{"formula": "MgPt4Zn3", "sg": "I4/mmm", "case": "under biaxial strain of +2.4% in the (100) plane, other dimensions fixed", "xc": "GGA-PBEsol", "density of states within about 0.2 eV of the Fermi energy [states/eV per atom]": 0.241, "energy difference ΔE with respect to the unstrained lattice [meV/atom]": 18.41, "mean in-plane normal stress in the tension-positive convention [GPa]": 8.263}
{"formula": "LaAgSbF", "sg": "P4/nmm", "case": "under uniaxial strain of -3% in the [001] direction", "xc": "MS-B86bl", "density of states within about 0.2 eV of the Fermi energy [states/eV per atom]": 0.031}
{"formula": "TaTiMn4B2", "sg": "Amm2", "xc": "GGA-PBEsol", "density of states within about 0.2 eV of the Fermi energy [states/eV per atom]": 0.879, "spin polarization ratio near the Fermi energy [%]": -10.10, "maximum spin magnetic moment on a single atom [μB]": 0.277}
{"formula": "Pt5Au", "sg": "P-62m", "xc": "optB88-vdW", "density of states within about 0.2 eV of the Fermi energy [states/eV per atom]": 1.823}
{"formula": "VFeCoRh", "sg": "Pmmm", "xc": "MVS", "remark": "doubtful", "density of states within about 0.2 eV of the Fermi energy [states/eV per atom]": 0.748, "Fermi velocity averaged over the Fermi surface [10⁵ m/s]": 3.463, "spin polarization ratio near the Fermi energy [%]": -81.53, "maximum spin magnetic moment on a single atom [μB]": 2.698}
{"formula": "MnNi2Ga", "sg": "P4/mmm", "observed": "MnNi2Ga (L2_1, Fm-3m): ordered moment 2.74 μB (for Mn, extrapolated to 0 K by fit, polarised neutron scattering)", "xc": "PBEsol+SOC", "density of states within about 0.2 eV of the Fermi energy [states/eV per atom]": 0.503, "maximum spin magnetic moment on a single atom [μB]": 3.303, "maximum on-site orbital magnetic moment (absolute value) [μB]": 0.031}
{"formula": "Co3Rh5", "sg": "P4/mmm", "xc": "TASK", "density of states within about 0.2 eV of the Fermi energy [states/eV per atom]": 1.021, "spin polarization ratio near the Fermi energy [%]": -29.42, "maximum spin magnetic moment on a single atom [μB]": 2.223}
{"formula": "ZrTi5Ga2O2", "sg": "Amm2", "case": "with the lattice vectors of Hf5ZrGa2O2", "xc": "GGA-PBEsol", "density of states within about 0.2 eV of the Fermi energy [states/eV per atom]": 0.652}
{"formula": "Sc3PdNi2", "sg": "P4/mmm", "xc": "r2SCAN+rVV10", "density of states within about 0.2 eV of the Fermi energy [states/eV per atom]": 0.576}
{"formula": "PbHgSe2", "sg": "Amm2", "xc": "r2SCAN+rVV10", "density of states within about 0.2 eV of the Fermi energy [states/eV per atom]": 0.281, "Fermi velocity averaged over the Fermi surface [10⁵ m/s]": 4.253}
{"formula": "Ru3Ge", "sg": "Fm-3m", "case": "on the lattice of Fe3Ge", "xc": "LDA+SOC", "density of states within about 0.2 eV of the Fermi energy [states/eV per atom]": 1.300, "maximum spin magnetic moment on a single atom [μB]": 0.000}
{"formula": "TiNb2NiSi4", "sg": "Pm", "case": "with the lattice vectors of TiW2NiSi4", "xc": "GGA-PBEsol", "density of states within about 0.2 eV of the Fermi energy [states/eV per atom]": 0.387}
{"formula": "Ti2Ru5", "sg": "R-3m", "xc": "GGA-PBEsol", "remark": "doubtful: it relaxed to a cell whose proportions differ from the given one's by over 8%", "density of states within about 0.2 eV of the Fermi energy [states/eV per atom]": 1.478}
{"formula": "Cr2TaNbC4", "sg": "P2/m", "xc": "r2SCAN+rVV10", "density of states within about 0.2 eV of the Fermi energy [states/eV per atom]": 0.371, "spin polarization ratio near the Fermi energy [%]": 30.68, "maximum spin magnetic moment on a single atom [μB]": 2.247}
{"formula": "CrMn3S6", "sg": "R-3", "xc": "N12", "density of states within about 0.2 eV of the Fermi energy [states/eV per atom]": 0.579, "spin polarization ratio near the Fermi energy [%]": -1.30, "maximum spin magnetic moment on a single atom [μB]": 2.219}
{"formula": "La4CuAg2In", "sg": "R-3m", "xc": "SOGGA", "density of states within about 0.2 eV of the Fermi energy [states/eV per atom]": 1.002}